* ScPd5In2 (I4/mmm): GGA-PBEsol heat of formation -0.7 eV per atom
* Sc8Ru6CoRh (Cmmm): MS1 density of states N(E) averaged over approximately E<sub>F</sub> ± 0.4 eV 0.644 states/eV per atom
* tetragonal Pt<sub>2</sub>RhAl<sub>3</sub> (P4/mmm, #123): AM05 atomic volume 14 Å³/atom
* cubic Pd<sub>2</sub>CuIn (Fm-3m, #225): TPSS calculated energy gap 0.0 eV
* rhombohedral HgZn<sub>4</sub>S<sub>2</sub>Se<sub>3</sub> (R3m, #160): HSE heat of formation -0.7 eV per atom
* tetragonal Mn<sub>5</sub>Ir<sub>4</sub> (I4/mmm, #139), at 6 GPa: r²SCAN (remark: not the ground state; doubtful: the run may have ended in a false, metastable or unconverged electronic or spin state) net spin moment 0.9 μ_B/atom
* monoclinic Au<sub>8</sub>Zn<sub>2</sub>Ga (C2/m, #12): MACE-MPA-0 (machine-learned potential) (remark: without LO-TO splitting) top zone-centre optical mode 160 cm⁻¹
* tetragonal MgGa<sub>2</sub> (I4/mmm, #139): r²SCAN (remark: doubtful) mean Fermi speed 11.48 10⁵ m/s
* monoclinic Ti<sub>6</sub>Sb<sub>2</sub>O (C2/m, #12): LDA density of states N(E) averaged over approximately E<sub>F</sub> ± 0.2 eV 0.873 states/eV per atom
* tetragonal TaVP<sub>2</sub>O<sub>10</sub> (P4mm, #99), at 4 GPa: r²SCAN median energy of optical transitions 6.657 eV
* orthorhombic Sc<sub>5</sub>Sb<sub>4</sub>O (Immm, #71): r²SCAN crystallographic density D<sub>x</sub> 5.365 g/cc, mean nearest-neighbour distance 2.729 Å, lattice parameter along the a axis 3.815 Å, unit cell dimension b 5.793 Å, c lattice constant 20.39 Å, average O-site bond length (6 nearest neighbors) 2.593 Å
* orthorhombic Ni<sub>2</sub>Cu<sub>3</sub> (Immm, #71): r²SCAN density of states N(E) averaged over approximately E<sub>F</sub> ± 0.2 eV 0.880 states/eV per atom, maximum atom-resolved spin moment 0.480 μB
* tetragonal MnFe<sub>2</sub>Al (P4/mmm, #123): PET-OMat-S (machine-learned potential) elastic modulus C<sub>44</sub> 112.6 GPa, isotropic Poisson ratio (VRH) 0.247
* AuMn3N (P-4m2), (110) biaxial strain, ε∥ = +3%, ε⊥ = 0: PBEsol+DMFT long-time d-shell moment in the paramagnet (maximum over sites) 3.737 μB, largest instantaneous d-shell magnetic moment 3.868 μB
* Sn6Ge5Si5 (P3m1), +1% biaxial strain in the (0001) plane: GFN1-xTB (tight binding) atomic volume 27 Å³/atom
* InHBrI (P3m1): TASK density of states N(E) averaged over approximately E<sub>F</sub> ± 0.4 eV 0.167 states/eV per atom
* CdSr2MnO5 (Immm): r²SCAN (remark: not the ground state) crystallographic density D<sub>x</sub> 5.775 g/cc, mean nearest-neighbour distance 2.117 Å, lattice parameter along the a axis 3.685 Å, unit cell dimension b 5.706 Å, c lattice constant 11.56 Å, average Mn-site bond length (6 nearest neighbors) 1.903 Å
* tetragonal C<sub>12</sub>H<sub>36</sub>Br<sub>2</sub>P<sub>4</sub>Tc (I-42m, #121), at 3 GPa: HSE net spin moment 0.0 μ_B/atom
* cubic CrRuFeAl (F-43m, #216): LDA heat of formation -0.2 eV per atom
* orthorhombic RuPtNi<sub>4</sub>Si<sub>6</sub> (Pmm2, #25): HSE atomic volume 12 Å³/atom
* rhombohedral SrBiFeSnO<sub>6</sub> (R3, #146): MS2 (remark: not the ground state; doubtful: it includes the strain energy of another functional's geometry) heat of formation -1.9 eV per atom
* monoclinic C<sub>2</sub>H<sub>6</sub>Hg (P2<sub>1</sub>/c, #14), on the lattice of C2H6Zn: HSE06+D3 calculated energy gap 5.3 eV
* monoclinic ZnMgSe<sub>2</sub> (Cm, #8), Cm order: HSE calculated energy gap 2.9 eV
* YAlCO (R-3m): SevenNet-0 (machine-learned potential) atomic volume 14 Å³/atom
* tetragonal Rb<sub>2</sub>VBr<sub>5</sub> (I4mm, #107), -1.6% uniaxial strain along [001]: mBEEF DOS spin polarization near E<sub>F</sub> 100 %, maximum atom-resolved spin moment 2.065 μB
* Hf2MnSe3S3 (Cm): LDA (remark: doubtful: it includes the strain energy of another functional's geometry) heat of formation -1.2 eV per atom
* orthorhombic Ti<sub>2</sub>Al (Cmcm, #63): WC heat of formation -0.3 eV per atom
* tetragonal BaLa<sub>2</sub>FeS<sub>5</sub> (I4/mcm, #140), spins alternating (101) planes: HSE calculated energy gap 2.3 eV
* MoCrPt6 (P4/mmm), +3% biaxial strain in the (100) plane: GGA-PBEsol density of states N(E) averaged over approximately E<sub>F</sub> ± 0.2 eV 0.904 states/eV per atom, DOS spin polarization near E<sub>F</sub> 42.89 %, maximum atom-resolved spin moment 3.165 μB, energy difference ΔE with respect to the unstrained lattice 25.18 meV per atom, mean biaxial stress (tension positive) 8.550 GPa
* Re3FePdNi3 (P4mm): PBEsol+DMFT long-time d-shell moment in the paramagnet (maximum over sites) 2.607 μB, largest instantaneous d-shell magnetic moment 2.828 μB
* orthorhombic SnAl<sub>2</sub>O<sub>4</sub> (Cmcm, #63): GGA-PBEsol harmonic average of the effective mass of holes over crystal directions 0.632 m₀
* orthorhombic LaY<sub>2</sub>O<sub>4</sub> (Cmcm, #63), on the lattice of LaSc2O4: vdW-DF-cx density of states N(E) averaged over approximately E<sub>F</sub> ± 0.4 eV 0.189 states/eV per atom